{"compound": "SbI₃ adsorbed on the clean Cu(111) surface", "system": "coverage 1.14 per nm², reacted: split into Sb (on Cu) and 3 × I (on Cu), 3 I-Sb bonds opened", "method": "vdW-DF2", "shortest bond length between an Sb atom of the adsorbate and an Cu atom of the surface [Å]": 2.60}